{"formula": "Zr8C3O2", "sg": "C2/m", "xc": "phonons alone in r2SCAN, at 300 K", "electron mean free path λ at 300 K (r2SCAN) [nm]": 2.8}
{"formula": "CoNiBe2", "sg": "P4/mmm", "case": "spin-orbit: if heavy", "xc": "r2SCAN meta-GGA", "r2SCAN electron-phonon resistivity at 300 K in the lowest-resistivity direction, including any SOC correction [micro-ohm cm]": 4.51, "resistivity along the most resistive direction divided by that along the least resistive (r²SCAN, any spin-orbit correction included)": 1.36, "r2SCAN Ziman electron-phonon resistivity at 77 K, SOC-corrected where applicable [micro-ohm cm]": 0.40, "r2SCAN phonon-limited temperature coefficient of resistivity α at 300 K with any correction for spin-orbit coupling [% per K]": 0.435, "r2SCAN Drude scattering time τ of electrons at 300 K, including any SOC correction [fs]": 31.3, "r2SCAN plasma energy including any spin-orbit correction [eV]": 5.62}